Simulation summary

silver indium telluride (AgInTe₂) in I-42d, No. 122 by PBE (remark: doubtful: the gap is so narrow that the bands may be inverted) -> mean electron effective mass 0.03 m_e
CoNi₃Fe₃Mn in Amm2, No. 38, (1,1) superlattice by MEAM (force field) -> highest zone-centre vibration of the computed cell 297.4 cm⁻¹